Calculated properties

Within DFT (r2SCAN), Zr3Te4 [#176] is found to have a density of 6.08 g/cm³, an energy above competing phases of -19 meV/atom, a cohesive energy of 4.82 eV/atom and a states at Fermi level of 0.28 per eV per atom.
Ti3W4C7 [#194] was studied in DFT (r2SCAN), where its density equals 11.20 g/cm³, its energy above competing phases equals 7 meV/atom, its cohesive energy equals 7.63 eV/atom and its states at Fermi level equals 0.10 per eV per atom.
PbScIn9Hf(BO3)12 [#143] was studied in DFT (r2SCAN), where its density equals 5.55 g/cm³, its energy above competing phases equals 9 meV/atom and its cohesive energy equals 5.96 eV/atom.
Bi3Ga5O12 [P2] was studied in DFT (r2SCAN), where its density equals 7.22 g/cm³, its energy above competing phases equals 31 meV/atom and its cohesive energy equals 4.53 eV/atom.
W6B4N13 [#174] was studied in DFT (r2SCAN), where its density equals 8.93 g/cm³, its energy above competing phases equals 242 meV/atom, its cohesive energy equals 6.47 eV/atom and its states at Fermi level equals 0.22 per eV per atom.
Within DFT (r2SCAN), Y3CuSiSe7 [P63] is found to have a density of 5.45 g/cm³, an energy above competing phases of -2 meV/atom and a cohesive energy of 4.75 eV/atom. As measured, it has a density of 5.565 g/cm³ (hexagonal, calculated from X-ray cell).
LiCu3AlSbO6 [#15] was studied in DFT (r2SCAN), where its density equals 5.55 g/cm³, its energy above competing phases equals 4 meV/atom and its cohesive energy equals 4.68 eV/atom.
In2Zr6P3S6 [#12] was studied in DFT (r2SCAN), where its density equals 4.61 g/cm³, its energy above competing phases equals 17 meV/atom, its cohesive energy equals 5.41 eV/atom and its states at Fermi level equals 0.30 per eV per atom.